Calculated properties

1. wurtzite aluminum nitride, lithium atom occupying an aluminum lattice site neighboring hydrogen in an interstitial position, charge +1, Cs symmetry: RPBE at r2SCAN's lattice (remark: the ground state's spin is unsure) d(H–N) at the defect 1.019 Å, H···N distance from the defect H atom to the nearest acceptor it points toward 2.56 Å, d(Li–H) at the defect 1.893 Å